[r²SCAN] Ca4ZrPd5 in P4/mmm: avg. Bader charge (Ca) = 1.33 e, avg. Bader charge (Zr) = 1.65 e, avg. Bader charge (Pd) = -1.40 e
[r²SCAN+rVV10] rhombohedral Ag1 Cs5 Sb2 in R-3m: avg. Bader charge (Cs) = 0.67 e, avg. Bader charge (Ag) = -0.47 e, avg. Bader charge (Sb) = -1.43 e
[r²SCAN] orthorhombic In1 La2 Na1 S5 in Cmc21: avg. Bader charge (Na) = 0.85 e, avg. Bader charge (La) = 1.95 e, avg. Bader charge (In) = 1.33 e, avg. Bader charge (S) = -1.22 e
[r²SCAN] hexagonal In1 Sc1 Zr1 in P63/mmc: avg. Bader charge (Sc) = 1.33 e, avg. Bader charge (Zr) = 0.52 e, avg. Bader charge (In) = -1.85 e
[r²SCAN] monoclinic Ag1 F4 In1 in C2/c: avg. Bader charge (Ag) = 0.82 e, avg. Bader charge (In) = 2.19 e, avg. Bader charge (F) = -0.75 e
[r²SCAN] Sc7RhCl12 in R-3: avg. Bader charge (Sc) = 1.70 e, avg. Bader charge (Rh) = -2.60 e, avg. Bader charge (Cl) = -0.78 e
[r²SCAN] tetragonal Cu1 Ga1 Pt2 Sr1 in I-4m2: avg. Bader charge (Sr) = 1.44 e, avg. Bader charge (Pt) = -1.09 e, avg. Bader charge (Cu) = 0.17 e, avg. Bader charge (Ga) = 0.57 e
[r²SCAN] orthorhombic Ga1 Ti6 Zn5 in Cmmm: avg. Bader charge (Ti) = 1.06 e, avg. Bader charge (Zn) = -1.01 e, avg. Bader charge (Ga) = -1.30 e
[r²SCAN] hexagonal La1 Zr5 in P-6m2: avg. Bader charge (La) = 0.19 e, avg. Bader charge (Zr) = 0.00 e
[r²SCAN+rVV10] C12H10N2NiO4 in C2/c: avg. Bader charge (N) = -1.32 e, avg. Bader charge (H) = 0.10 e, avg. Bader charge (Ni) = 1.31 e, avg. Bader charge (C) = 0.44 e, avg. Bader charge (O) = -1.24 e
[r²SCAN+U] tetragonal Cl4 I2 K2 Np1 in I4/mmm: avg. Bader charge (K) = 0.90 e, avg. Bader charge (Np) = 2.21 e, avg. Bader charge (I) = -0.63 e, avg. Bader charge (Cl) = -0.69 e
[r²SCAN] tetragonal Al2 Ir1 Pd2 Pt1 Ti2 in P-4m2: avg. Bader charge (Ti) = 1.57 e, avg. Bader charge (Ir) = -2.37 e, avg. Bader charge (Pd) = -1.14 e, avg. Bader charge (Pt) = -2.19 e, avg. Bader charge (Al) = 1.85 e
[r²SCAN+rVV10] monoclinic C6H4Cl8N2P4 in P21/c: avg. Bader charge (C) = 0.11 e, avg. Bader charge (H) = 0.08 e, avg. Bader charge (P) = 1.80 e, avg. Bader charge (N) = -1.86 e, avg. Bader charge (Cl) = -0.56 e
[r²SCAN+rVV10] BaB2H6 in R3m: avg. Bader charge (Ba) = 1.58 e, avg. Bader charge (B) = 1.16 e, avg. Bader charge (H) = -0.65 e
[r²SCAN] TaMnCoIr in Pmmm: avg. Bader charge (Ta) = 1.29 e, avg. Bader charge (Mn) = 0.73 e, avg. Bader charge (Co) = -0.41 e, avg. Bader charge (Ir) = -1.62 e
[r²SCAN] CaF2 in Pnma: avg. Bader charge (Ca) = 1.69 e, avg. Bader charge (F) = -0.84 e